Simulation summary

Task: estimate the LAK on r²SCAN geometries result for a Ga atom (bonded to 4 O; 3.67 Å from the defect) at interstitial H (charge -1; as a hydroxyl; nearest metals Ga at 2.3 Å, Ga at 2.5 Å, Ga at 2.6 Å, Ga at 2.9 Å and Ga at 3.2 Å) in Ga2O3 in the amorphous phase (remark: such values missed their lab check; a learned potential made the glass; metals trap two of the electrons, and in HSE06 such forms are almost never as stable as charge +1; includes a lasting rearrangement of the glass; the sign means little, as η is near 1).
Answer: ⁷¹Ga quadrupole coupling constant (C_Q) 13.5 MHz

Q: What does r²SCAN with semicore states give for a Ga atom (bonded to 4 O at 1.82 to 1.87 Å) in a-InGaZnO4 obtained at a quenching rate of 270 K ps⁻¹ (quenched sample no. 2, free of defects) (remark: such values missed their lab check; a learned potential made the glass)?
A: The ⁷¹Ga quadrupole coupling constant (C_Q) is 10.1 MHz.

Q: What does r2SCAN meta-GGA give for a Ga atom (bonded to 4 O at 1.80 to 1.89 Å) in amorphous multicomponent oxide with In, Ga and Zn cations in a mole ratio of 2:2:1 (quenched sample no. 8, free of defects) (remark: such values missed their lab check; a learned potential made the glass)?
A: The ⁷¹Ga quadrupole coupling constant (C_Q) is 20.2 MHz and the quadrupolar asymmetry is 0.42.

Q: What does r2SCAN meta-GGA give for a Ga atom (bonded to 4 O at 1.82 to 1.85 Å) in amorphous multicomponent oxide with In, Ga and Zn cations in a mole ratio of 2:1:1 (quenched sample no. 4, free of defects) (remark: such values missed their lab check; a learned potential made the glass)?
A: The ⁷¹Ga quadrupole coupling constant (C_Q) is -7.5 MHz and the quadrupolar asymmetry is 0.45.

Q: What does r2SCAN meta-GGA give for a Ga atom (bonded to 5 O; to 4 O without the defect; 2.39 Å from the defect) at an O vacancy holding two H (charge +2; as one H on metal and a hydroxyl; the missing O was bonded to 2 Ga and 2 Zn; nearest metals Ga at 1.8 Å, Zn at 2.6 Å, Zn at 2.9 Å, Ga at 3.0 Å and Zn at 3.1 Å) in Ga-Zn-O in the amorphous phase (Ga:Zn at. ratio 1:1) (remark: such values missed their lab check; a learned potential made the glass)?
A: The ⁷¹Ga quadrupole coupling constant (C_Q) is 18.7 MHz and the quadrupolar asymmetry is 0.28.

Task: estimate the HSE06 on r²SCAN geometries result for a Ga atom (bonded to 4 O; 3.04 Å from the defect) at an O vacancy (charge +2; the missing O was bonded to 1 In and 3 Ga; nearest metals Ga at 2.2 Å, In at 2.3 Å, Ga at 2.5 Å, Ga at 2.6 Å and Ga at 3.0 Å) in amorphous In-Ga-Zn oxide (In:Ga:Zn = 1:3:2) (remark: such values missed their lab check; a learned potential made the glass).
Answer: ⁷¹Ga quadrupole coupling constant (C_Q) 12.9 MHz

Task: estimate the HSE06 on r²SCAN geometries result for a Ga atom (bonded to 4 O; 3.83 Å from the defect) at interstitial H (charge -1; as H on metal; nearest metals In at 1.9 Å, In at 2.3 Å, In at 2.7 Å, In at 3.2 Å and Ga at 3.4 Å) in In-Ga-O in the amorphous phase (In:Ga at. ratio 1:1) (remark: such values missed their lab check; a learned potential made the glass; usually not the lowest form at this charge).
Answer: ⁷¹Ga quadrupole coupling constant (C_Q) 14.3 MHz

Q: What does HSE06 on r²SCAN geometries give for a Ga atom (bonded to 5 O at 1.81 to 2.09 Å) in amorphous multicomponent oxide with In, Ga and Zn cations in a mole ratio of 5:1:6 (quenched sample no. 4, free of defects) (remark: such values missed their lab check; a learned potential made the glass)?
A: The ⁷¹Ga quadrupole coupling constant (C_Q) is 10.9 MHz.

Task: estimate the r2SCAN meta-GGA result for a Ga atom (bonded to 5 O; 3.85 Å from the defect) at interstitial H (charge -1; as H on metal; nearest metals Ga at 1.7 Å, Zn at 1.7 Å, Ga at 2.5 Å, Zn at 2.7 Å and Ga at 3.0 Å) in amorphous multicomponent oxide with In, Ga and Zn cations in a mole ratio of 1:2:1 (remark: such values missed their lab check; a learned potential made the glass; usually not the lowest form at this charge; includes a lasting rearrangement of the glass).
Answer: ⁷¹Ga quadrupole coupling constant (C_Q) -10.4 MHz and quadrupolar asymmetry 0.56

Task: estimate the HSE06 on r²SCAN geometries result for a Ga atom (bonded to 5 O; to 6 O without the defect; 2.45 Å from the defect) at an O vacancy holding one H (charge -1; as H on metal; the missing O was bonded to 1 In and 2 Ga; nearest metals Ga at 1.9 Å, In at 2.0 Å, Ga at 2.4 Å, Ga at 3.4 Å and Ga at 3.6 Å) in amorphous In-Ga oxide (In:Ga = 1:5) (remark: such values missed their lab check; a learned potential made the glass; metals trap two of the electrons, and in HSE06 such forms are almost never as stable as charge +1).
Answer: ⁷¹Ga quadrupole coupling constant (C_Q) 25.0 MHz